DFT results

Formula  System  Method  Remark  Result
InGaZnO4 (amorphous)  Zn atom (neighbours O at 1.85, 1.93, 2.00 and 2.11 Å; nearest metal Ga at 2.74 Å; 2.32 Å from the defect) at interstitial H (charge +1; as a hydroxyl; nearest metals Zn at 2.3 Å, In at 2.5 Å, In at 2.6 Å, Ga at 2.8 Å and Zn at 3.0 Å)  r2SCAN ΔSCF  not checked against measurements; a learned potential made the glass; without the cell's charged background, about 0.2 eV higher per unit of positive charge  XPS chemical shift ΔE_b of the Zn 2p level relative to its mean in the defect-free film 0.17 eV
amorphous mixed oxide of indium, gallium and zinc in the atomic proportions 2:1:2  O atom (bonded to 4 In; 3.62 Å from the defect) at an O vacancy (charge +2; the missing O was bonded to 2 In, 1 Ga and 1 Zn; nearest metals Zn at 2.0 Å, Ga at 2.4 Å, In at 2.4 Å, In at 2.4 Å and Zn at 3.2 Å)  r2SCAN  such values missed their lab check; a learned potential made the glass; includes a lasting rearrangement of the glass  ¹⁷O quadrupole coupling constant (C_Q) -0.68 MHz; asymmetry parameter of the nuclear quadrupole interaction 0.27